{"formula": "Ba24Zr5WO36", "sg": "P-3", "xc": "HSEsol", "average volume per atom [Å^3/atom]": 17.6}
{"formula": "Sn13O10F6", "sg": "C2/c", "xc": "DFT (r2SCAN)", "magnetization M [μB per atom]": 0.00}
{"formula": "NaPd6Zn2", "sg": "P4_2/mnm", "xc": "DFT (r2SCAN)", "formation energy per atom [eV per atom]": -0.29}
{"formula": "Ni5RhIn3Ge3", "sg": "Pmm2", "xc": "DFT (r2SCAN)", "average volume per atom [Å^3/atom]": 16.0}
{"formula": "CaRhIn4", "sg": "Pmma", "case": "(211) surface", "xc": "DFT (r2SCAN)", "adsorption energy of the undissociated CH4 molecule with the r²SCAN meta-GGA [eV]": -0.20}
{"formula": "ZrNb3C4", "sg": "R-3m", "case": "(01-18) surface", "xc": "the study of adsorption in BEEF-vdW (on RPBE's structures)", "BEEF-vdW ensemble uncertainty in the O adsorption energy [eV]": 0.12}
{"formula": "Nd6OsTe2", "sg": "P-62m", "xc": "hybrid DFT (HSE06)", "remark": "4f levels left out", "calculated band gap [eV]": 0.00}
{"formula": "K3V5O14", "sg": "P31m", "case": "(10-10) surface", "xc": "DFT (r2SCAN)", "surface energy γ [J m-2]": 0.55}
{"formula": "monoclinic tridymite (silicon(IV) oxide)", "sg": "Cc", "case": "C at an interstitial site (C_i)", "xc": "DFT (r2SCAN)", "remark": "with one O atom pushed out of its site", "excess volume of the cell with one added C atom over the pristine cell [Å³]": 15.3}
{"formula": "Ca3BN3", "sg": "P4/mmm", "xc": "hybrid DFT (HSE06)", "magnetization M [μB per atom]": 0.00}
{"formula": "Zr3Pt3Sb4", "sg": "I-43d", "xc": "hybrid DFT (HSE06)", "calculated minimum direct energy gap [eV]": 1.37}
{"formula": "CuGe2P3", "sg": "Cc", "xc": "r2SCAN+rVV10", "average volume per atom [Å^3/atom]": 18.9}
{"formula": "SrCa7Ta12O38", "sg": "R3", "xc": "r2SCANh", "formation energy per atom [eV per atom]": -3.20}
{"formula": "TbPtIn5", "sg": "P4/mmm", "xc": "r2SCAN+rVV10", "remark": "4f moments left out", "magnetization M [μB per atom]": 0.00}
{"formula": "CuGeAsSe", "sg": "Pca2_1", "xc": "hybrid DFT (HSE06)", "calculated minimum direct energy gap [eV]": 0.69}
{"formula": "RuBe3", "sg": "I4/mmm", "case": "(112) slab", "xc": "DFT (r2SCAN)", "work function [eV]": 4.92}